Simulation summary

PW6B95-D3(BJ)//ωB97X-D3(BJ) run on protolysis of CpIn by N₂H₄ in the gas phase, giving In(NH₂NH) and cyclopentadiene finished: ΔH_rxn at 298 K = 119.6 kJ/mol
HSE06 on r2SCAN geometries run on a-In–Ga–Zn–O with cation ratio In:Ga:Zn = 10:1:1, H atom (of a hydroxyl; nearest O at 0.979 and 1.93 Å; its O has In at 2.17 Å (which has 6 O), Ga at 2.28 Å (6 O), In at 2.35 Å (5 O)) at interstitial H (charge -1; as a hydroxyl; nearest metals In at 2.5 Å, In at 2.7 Å, In at 2.8 Å, Ga at 2.8 Å and Ga at 2.9 Å) (remark: such values missed their lab check, which had only other elements; a learned potential made the glass; it may ionize in a larger cell; metals trap two of the electrons, and in HSE06 such forms are almost never as stable as charge +1) finished: ²H quadrupolar coupling constant (C_Q) = 0.255 MHz, EFG asymmetry parameter η = 0.04
TASK on r2SCAN geometries run on Sn-doped InAs (F-43m, 6.25% of As sites substituted, 1.1×10²¹ cm⁻³), ordered neutral dopants, r2SCAN+rVV10 lattice parameters of the pristine host, spin-orbit coupling neglected (remark: not checked against measurements) finished: doping-induced shift of the lowest VBM-derived level = -0.589 eV, spectral weight carried by the lowest component of the split valence band maximum = 19 %, change in energy with doping of the next-to-lowest level arising from valence band edge splitting = 0.338 eV, SW of the 2nd-lowest VBM sublevel = 79 %
r2SCAN + T-matrix and Boltzmann transport run on zinc-blende ZnSe (F-43m), Sb on Zn's site, charge +1, no free-carrier scattering, 1e20 defects/cm³ (remark: this method missed its lab check on dopants that give free carriers; the defect's scattering is probably a little low) finished: avg. phonon-defect scattering rate (ΔIFC only, f = 0.5 THz) = 0.91 ns⁻¹, avg. phonon-defect scattering rate (ΔIFC only, f = 1 THz) = 84 ns⁻¹, avg. phonon-defect scattering rate (ΔIFC only, f = 1.5 THz) = 92 ns⁻¹, avg. phonon-defect scattering rate (ΔIFC only, f = 2 THz) = 58 ns⁻¹, avg. phonon-defect scattering rate (ΔIFC only, f = 3 THz) = 30 ns⁻¹
harmonic transition-state theory on rev-vdW-DF2 run on reaction Ru(chd)(CO)3* → Ru(chd)(CO)2* + CO* on Al-terminated RuAl(100) precovered with 1.2 chd per nm², 1.61 nm² cell, chd: 1,3-cyclohexadiene (remark: this method missed its lab check on clean surfaces' barriers; the saddle has no imaginary mode on a rigid slab; DFT didn't follow the whole path; may be too fast, as any rise to the separated fragments isn't counted) finished: 200 °C forward rate constant, log10(k/s⁻¹) = 2.5, 300 °C forward rate constant, log10(k/s⁻¹) = 4.3, 400 °C forward rate constant, log10(k/s⁻¹) = 5.5
rev-vdW-DF2 run on solid Ti(C15H27N2)(C7H7) (C15H27N2 has SMILES CC(C)(C)c1nc(C(C)(C)C)c(C(C)(C)C)[n-]1, C7H7 has SMILES C1=CC=C[CH-]C=C1), molecular crystal, SG P21/c, 4 f.u./primitive cell, hypothetical packing modeled on the Zr analog (remark: this method missed its lab check on differences between like compounds; this functional's sublimation energies depend on the pseudopotentials) finished: static sublimation energy without vibrational contributions = 127.8 kJ/mol, molar enthalpy of sublimation at T = 298 K, taken as the electronic sublimation energy minus 2RT = 122.9 kJ/mol, E(unrelaxed isolated molecule) − E(crystal per molecule) = 131.9 kJ/mol, energy change upon gas-phase geometry optimization of a molecule extracted from the crystal = -4.1 kJ/mol
LAK on r2SCAN geometries run on amorphous oxide of Ga and Zn in the atomic ratio 1:2, Zn atom (bonded to 4 O at 1.91 to 2.00 Å), melt-quench model no. 3, without defects (remark: such values missed their lab check; a learned potential made the glass) finished: ⁶⁷Zn quadrupolar coupling constant C_Q = 15.3 MHz
r²SCAN run on Pca2₁ HfO₂ with 12.5% Al on cation sites, compensated by vacancies on 3.12% of O sites, (111) thin film, in-plane biaxial strain 0%, one Hf₂₈Al₄O₆₂ quasirandom supercell, homogeneous ferroelectric switching along the Pbcm path in which O²⁻ penetrates the cation planes (remark: the same calculation in r2SCAN+rVV10 missed its lab check; a more distorted form of the stress-free polar phase is lower; real films switch at far lower fields) finished: intrinsic switching field from the maximum slope of the energy path, forward = 21.1 MV/cm, Ec,int from the path's maximum slope, backward direction = 18.6 MV/cm
r²SCAN run on cubic yttrium oxide, vanadium incorporated on the Y sublattice, 6-coordinate Y site, mean Y–O bond length 2.28 Å, spin-only moments 0 μB (charge +2) and 1 μB (charge +1) (remark: the host also self-traps holes; such barriers missed their lab check, and real ones can be far lower) finished: classical barrier to hole trapping by the defect in charge state +1, from configuration-coordinate curves = 0.10 eV, hole capture barrier from Marcus theory (initial charge state +1) = 0.05 eV
optB86b-vdW on r2SCAN geometries run on TiTaN2 (I41/amd), Ag migration by the interstitial mechanism, an ordered alloy (remark: not checked against measurements) finished: activation energy for migration in the [100] direction = 0.85 eV, migration barrier in all three dimensions = 1.03 eV, dissolution energy of Ag at the rate-limiting saddle point (reference: bulk silver) = 11.97 eV, relative energy of the true interstitial configuration, referenced to the most stable configuration with the atom on a host site = 0.14 eV, direct interstitial hopping barrier (no intermediate substitutional configuration) = 0.71 eV
HSE06 ΔSCF on r2SCAN+rVV10 geometries run on bare monoclinic ZrO2(001), surface Zr atom (bonded to 4 O, and to 2 O of the adsorbate; 0.8 Å below the adsorbate-free surface's top heavy atom) beside reacted acetylacetone (enol) (split into C5H7O2 (on Zr) and H (on O)), coverage 0.93 per nm² (remark: its lab check passed, but had no case like this; the surface is metastable, as it has a lower form; its calibration, in a metal, may not carry over; other products may be lower; less sure for a transition metal in a compound) finished: Zr 3d5/2 core ionization energy (relative to the vacuum level of the surface with no adsorbate, calibrated using one experimental peak) = 187.25 eV
HSE06+D3(BJ) run on S on O's site near the interface of amorphous HfO2 on monolayer MoS2, 6.0 Å into the amorphous HfO2 from interface 1, at a site bonded to 3 Hf (remark: one site in one model; this method missed its lab check) finished: U_eff = E(q+1) + E(q−1) − 2E(q) at q = +1 = -1.21 eV
PBEsol run on single quintuple layer of Al₂SSe₂ in the α-In₂Se₃ type with S-Al-Se-Al-Se atomic sheets from the bottom, relaxed from a polar start, tetrahedral metal below and octahedral metal above (remark: not checked against measurements; another form is lower than the polar one) finished: lattice constant a = 3.669 Å, height difference h between the uppermost and lowermost atomic planes = 6.12 Å, height of the middle anion above the metals' mean = 0.366 Å, P_2D (out of plane, positive upward) = -15.94 pC/m, ΔV (vacuum above minus vacuum below) = -1.800 V
r2SCAN ΔSCF run on amorphous Al2O3 between W(110) electrodes with 6.2 more O per nm², Al atom (bonded to 5 O at 1.81 to 1.94 Å; 2.3 Å from the defect's centre; 3.4 Å into the amorphous Al2O3 from the electrode's outer plane) at an O vacancy (3.8 Å into the amorphous Al2O3 from the electrode's outer plane) in a stack (remark: atoms' shifts narrowly missed their lab check; one small model of the interface; the stack has a lower, rebuilt form; includes a wider rearrangement of the stack; a lower structure may be missing; a final state screened by an electron from the metal, up to 1 eV under the poorly screened one; the shift's zero is unsure by a few tenths of an eV; the frozen core made Al's shifts 12% off in test molecules) finished: Al 2p core-level shift relative to the mean binding energy 3 to 5.5 Å from the metal in defect-free amorphous Al₂O₃ = 0.54 eV
r2SCAN with HSE06 band edges run on ordered ZnSe₀.₂₅S₀.₇₅ (P4̄3m, No. 215), C incorporated on the Zn sublattice, ordered alloy (remark: a charge may not be stable) finished: ZPL position for hole capture by a center of charge 0 = 1.54 eV
r²SCAN run on a-In–Ga–Zn–O with cation ratio In:Ga:Zn = 3:2:1, O atom (bonded to 3 In and 1 Zn; 3.88 Å from the defect) at an O vacancy (charge +2; the missing O was bonded to 1 In, 2 Ga and 1 Zn; nearest metals Zn at 2.4 Å, Ga at 2.5 Å, In at 2.8 Å, Ga at 2.9 Å and Ga at 3.5 Å) (remark: such values missed their lab check; a learned potential made the glass) finished: nuclear quadrupole coupling constant C_Q of ¹⁷O = -2.38 MHz, EFG asymmetry parameter η = 0.34
r2SCAN molecular dynamics run on rearranged form of bare monoclinic HfO2(001), then modified (added HCl: 11.4 per nm²), recoil ejection of H2O from the surface, 1.796 eV of recoil energy imparted along the outward normal to the entire H₂O moiety, attached via 1 O–Hf bond with its O lying 2.31 Å beneath the topmost atom, 1.06 nm² simulation cell, 0 K, single run (remark: may be off, as the trajectory didn't conserve energy well) finished: upward displacement of the H₂O after 161.8 fs = 3.51 Å
r2SCAN+rVV10 run on perovskite CaTiO3 with 1 Na for Ca and 1 F for O in 8 formula units, lowest arrangement found, stress-free, space group Pm, pseudocubic axes a ≤ b ≤ c (remark: not checked against measurements; the perovskite cell's tilts and polarity may come from its cation order; includes local shifts around the defects) finished: mean Ti polar displacement along the a axis = 0.025 Å, average polar displacement of Ti along b = 0.000 Å, mean Ti polar displacement along the c axis = 0.088 Å
RPBE run on Cu on a Si site at the Si-terminated NiSi₂(111)/Ti-terminated TiN(111) coincidence interface, one impurity atom per 0.88 nm², near-coincidence match of 7:12 surface cells, in-plane rotation 10.9°, misfit accommodated by straining TiN -2.8% and -2.8% (remark: not checked against measurements; an idealized interface, with no sites tried inside the TiN) finished: energy change on moving the solute from a substitutional site in bulk NiSi₂ to the most stable segregation site = 0.27 eV
rev-vdW-DF2 run on a single Mo adatom on graphene under 1.5% of biaxial tension (remark: the same calculation in r2SCAN+rVV10 missed its lab check on barriers; the search for paths was incomplete; a lower route may have been missed; a saddle lies slightly off the traced path; assumes that the spin changes freely along the path; functionals disagree on its spin) finished: Ed (hopping, easiest direction) = 0.315 eV
HSE06 run on ZB gallium arsenide, N incorporated on the As sublattice next to a Ga monovacancy, most favourable atomic arrangement for each defect charge (remark: the spin is unsure) finished: ΔEf (q = -1, EF = E_VBM) at a hydrostatic volume change ΔV/V0 = -1.5% = -220 meV, ΔEf (q = -1, EF = E_VBM) at a hydrostatic volume change ΔV/V0 = +1.5% = 193 meV, ΔEf at -2% biaxial strain in the (001) plane, lowest-energy defect orientation, q = -1, EF = E_VBM = -483 meV, ΔEf at +2% biaxial strain in the (001) plane, lowest-energy defect orientation, q = -1, EF = E_VBM = 95 meV, strain-induced shift in formation energy for the lowest-energy defect orientation, uniaxial stress along [110], -1% strain, q = -1, EF = E_VBM = -202 meV, strain-induced shift in formation energy for the lowest-energy defect orientation, uniaxial stress along [110], +1% strain, q = -1, EF = E_VBM = -15 meV
r²SCAN run on Cu (Fm-3m), Rh-F pair (Rh on Cu's site and F on Cu's site), 108-site supercell, 2.93 Å apart, on lattice sites 2.53 Å apart, sharing no host neighbours finished: change in relaxation volume upon pair formation = -0.2 Å^3, maximum displacement d_max of the host atoms = 0.08 Å, QTAIM atomic charge q(Rh) = -0.38 e, minimum Rh-Cu distance = 2.55 Å, displacement of Rh from the ideal lattice site = 0.03 Å, QTAIM atomic charge q(F) = -0.75 e
r2SCAN+rVV10 run on wurtzite-structure ZnO containing 25 at.% lithium and 25 at.% gallium relative to total cations, zero stress, single Zn₂₄Li₁₂Ga₁₂O₄₈ SQS, homogeneous polarization switching via the nonpolar h-BN-like phase finished: transition-state cell volume normalized per cation site = 21.53 Å^3, c/a ratio in the transition-state geometry = 1.274, theoretical Eg (at the transition state) = 0.9 eV
harmonic transition-state theory on r2SCAN+rVV10//rev-vdW-DF2 run on the reaction Ru(cymene)(chd)* → Ru(cymene)* + chd* on Ru(0001) precovered with 3.8 NH per nm², 1.59 nm² cell, chd: 1,3-cyclohexadiene, cymene: p-cymene (remark: the same calculation in rev-vdW-DF2 missed its lab check on clean surfaces' barriers; the path may rise further; any barrier to entering the layer is left out; only an estimate, as no saddle converged; may be too fast, as any rise to the separated fragments isn't counted) finished: log10 γ (reaction probability per gas-phase collision with the surface, no blocking by the layer, 300 °C) = -2.9
HSE06 ΔSCF on r2SCAN geometries run on a-In–Ga–Zn–O with cation ratio In:Ga:Zn = 1:4:1, O atom (neighbours Ga at 1.86 Å (which has 4 O), Ga at 1.90 Å (4 O), Ga at 2.03 Å (5 O); 2.52 Å from the defect) at an O vacancy (charge +2; the missing O was bonded to 1 In and 2 Ga; nearest metals Ga at 2.6 Å, In at 2.6 Å, Ga at 2.8 Å, Ga at 3.0 Å and Ga at 3.2 Å) (remark: not checked against measurements; a learned potential made the glass; without the cell's charged background, about 0.2 eV higher per unit of positive charge) finished: O 1s binding energy relative to the average for oxygen in the defect-free film = 0.55 eV
TASK run on N_O near the a-HfO₂/a-In₂O₃ interface, a-In₂O₃ side of interface 1, d = 0.6 Å (remark: one site in one model; one charge is only metastable; the glass itself may hold the carrier; includes a wider rearrangement of the stack; the same calculation in HSE06 missed its lab check) finished: E(+2/+1) − EV, with EV of amorphous In₂O₃ = 2.12 eV
r2SCAN+rVV10 run on hydroxylated α-Al₂O₃(0001) (15.3 bridging OH/nm²), band of the symmetric Hf-O stretch of O bonded to two Al and Hf (mixed with the Al-O stretch of O bonded to two Al and Hf; skeletal bend at Al bonded to six O; one mode per cell) at the reacting site after the step O-H* + O-Hf(OH)3* → (O)2Hf(OH)2* + H2O (earlier: HfCl4 binds at O-H and loses Cl as HCl, then H2O replaces the grafted group's Cl with OH, releasing HCl (three times)), lateral cell size 1.4 nm² (remark: the product may have lower forms) finished: mean bond distance of the stretching bonds = 1.958 Å, Cartesian interatomic force constant along the bond = 18.9 eV/Å², fraction of the band's vibrational character from the assigned motion = 34 %
PBE0-D3(BJ)//ωB97X-D3(BJ) run on gas-phase protolysis Ir(CH2CHCHCH2)Cp + HCl → Ir(CH2CHCHCH2)Cl + CpH (remark: the same calculation in ωB97M-V missed its lab check on transition metals' reaction enthalpies) finished: ΔH_rxn at 298 K = 108.1 kJ/mol
r2SCAN+rVV10 run on a single Mn adatom at a close-packed step of Ag(100) (remark: this method missed its lab check on barriers) finished: diffusion barrier for hops on the terrace above the step = 0.485 eV, hop barrier for an adatom attached at the step's foot, moving along the step = 0.337 eV, hopping barrier for interlayer transport down the step, measured from the upper-edge site = 0.684 eV, saddle-point energy for hopping down the step relative to the terrace-diffusion saddle point = 0.295 eV, Eex for descent of the step (from the upper edge) = 0.373 eV, excess energy of the exchange-descent transition state over the terrace-diffusion transition state = -0.016 eV
PBEsol on HSE06 geometries run on c-boron nitride, Ni incorporated on the B sublattice, charge 0, spin 3/2, about Td symmetry, nucleus: Ni with 4 N at 1.79 Å, part of the defect and with the most spin finished: spin density integrated over the atom's Voronoi cell = 1.564 electrons
LAK on r2SCAN geometries run on amorphous In-Ga-Zn oxide (In:Ga:Zn = 5:1:6), Zn atom (bonded to 5 O; 3.20 Å from the defect) at an O vacancy with one H 2.4 Å away (charge -1; as H on metal; the missing O was bonded to 1 In and 2 Zn; the metals nearest to the vacant site are Zn at 1.5 Å, Zn at 1.6 Å, In at 2.4 Å, Zn at 2.8 Å and Zn at 2.9 Å) (remark: such values missed their lab check; a learned potential made the glass; it may ionize in a larger cell; metals trap two of the electrons, and in HSE06 such forms are almost never as stable as charge +1) finished: ⁶⁷Zn quadrupolar coupling constant C_Q = 14.0 MHz
PBEsol ΔSCF on r2SCAN+rVV10 geometries run on (0001) face of wurtzite-structure ZnO after hydroxylation, carrying 5.6 OH bridges per nm², Cl atom (bonded to Si; one of 2 alike) of intact adsorbed SiHCl3, coverage = 0.92/nm2 (remark: its lab check passed, but had no case like this; the slab has an unscreened polarization field; the slab's own field lowers the top's lines by roughly 0.2 eV against the substrate's; at best metastable, as a reacted form is lower; a bond of the surface opens) finished: Cl 2p3/2 core ionization energy (relative to the vacuum level of the surface with no adsorbate, calibrated using one experimental peak) = 202.57 eV